Computed values

Calculations on CHF3 on the bare platinum (111) surface (0.94 intact molecules per nm²) with r²SCAN+rVV10 (remark: this method missed its lab check) yield an Ead (negative values indicate attraction to the surface) of -0.30 eV.
With optB88-vdW//rev-vdW-DF2, we obtain for HfF3* on Hf/N-terminated HfN(100) (remark: the same calculation in rev-vdW-DF2 missed its lab check) an adsorption energy, with more negative values meaning stronger binding of -3.79 eV and an E_f [reference phases: Hf(s), HF(g), H2(g)] of -7.26 eV.
With optB88-vdW//rev-vdW-DF2, we obtain for SiH3CH3 adsorbed on Si-terminated tetragonal MoSi2(112) precovered with 8.1 Cl per nm² (1.24 nm² cell) (remark: the same calculation in rev-vdW-DF2 missed its lab check on clean surfaces; the surface itself rearranges; the layer has a lower arrangement that the search missed; may include a further rebuilding of the surface) an adsorption energy, with more negative values meaning stronger binding of -0.44 eV and a shift in adsorption energy vs. the clean surface (positive if weaker) of -0.06 eV.
With r²SCAN+rVV10//rev-vdW-DF2, we obtain for (CH3)2NNH2 adsorbed on Ru(0001) precovered with 9.8 O per nm² (1.02 nm² cell) (remark: the same calculation in rev-vdW-DF2 missed its lab check on clean surfaces) an adsorption energy, with more negative values meaning stronger binding of -2.36 eV and a shift in adsorption energy vs. the clean surface (positive if weaker) of -0.30 eV.
With RPBE-D3//r²SCAN+rVV10, we obtain for SiMe3Cl adsorbed on bare monoclinic ZrO2(001) (0.93 intact molecules per nm²) (remark: not checked against measurements; the surface is metastable, as it has a lower form; at best metastable, as a reacted form is lower in r2SCAN+rVV10; a bond of the surface opens) an Ead (negative values indicate attraction to the surface) of -0.94 eV.
With r²SCAN+rVV10//rev-vdW-DF2, we obtain for adsorbed CH3CH(CH3)OH on Mo(110) with preadsorbed F at 10.7 atoms/nm² (simulation cell of 1.12 nm² in the surface plane) (remark: the same calculation in rev-vdW-DF2 missed its lab check on clean surfaces; the layer has a lower arrangement that the search missed) an adsorption energy, with more negative values meaning stronger binding of -1.53 eV and a shift in adsorption energy vs. the clean surface (positive if weaker) of -0.34 eV.
With r²SCAN+rVV10//rev-vdW-DF2, we obtain for AlCl3 adsorbed on the I-precovered Al-terminated θ-CuAl2(001) surface (6.8 I atoms/nm²) (simulation cell of 1.46 nm² in the surface plane) (remark: the same calculation in rev-vdW-DF2 missed its lab check on clean surfaces; the surface itself rearranges) an adsorption energy, with more negative values meaning stronger binding of -0.83 eV.
Calculations on Rh(EtCp)(chd) adsorbed on Rh(211) precovered with 7.3 CO per nm² (1.78 nm² cell, chd: 1,3-cyclohexadiene) with optB88-vdW//rev-vdW-DF2 (remark: the same calculation in rev-vdW-DF2 missed its lab check on clean surfaces) yield an adsorption energy, with more negative values meaning stronger binding of -2.83 eV.